When the reaction Ru(acac)2(CO)2* → Ru(acac)2(CO)* + CO* on Ru(0001) precovered with 1.3 acac per nm² (1.59 nm² cell, acac: acetylacetonate) is calculated with r²SCAN+rVV10//rev-vdW-DF2 (remark: the same calculation in rev-vdW-DF2 missed its lab check on clean surfaces' barriers), the activation barrier from the adsorbed reactant is 0.44 eV and the energy of the transition state less that on the clean surface, both relative to the gas is 0.34 eV.